First-principles data

La2Fe2Ag in Cmmm; MACE-MPA-0 (machine-learned potential); formation energy: -0.01 eV/atom
MoTlOF2 in P4/mmm; RPA@r2SCAN; formation energy: -1.63 eV/atom
Co2NiIrAl4 in Pmm2; r²SCAN (remark: doubtful); formation energy: -0.70 eV/atom
MgZnMo2As4 in P-3m1; r²SCAN; formation energy: -0.28 eV/atom
Au4Cu2Li3 in C2/m; r²SCAN (remark: doubtful: it includes the strain energy of another functional's geometry); formation energy: -0.32 eV/atom
CoRuNi4Zn2C2 in I4/mmm; PET-OMat-S (machine-learned potential); formation energy: -0.06 eV/atom
LaAgSeSO8 in P3m1; LDA (remark: doubtful: it includes the strain energy of another functional's geometry); formation energy: -1.77 eV/atom
Mo3S2Se2Te2 in P3m1; LDA (remark: doubtful: it includes the strain energy of another functional's geometry); formation energy: -0.65 eV/atom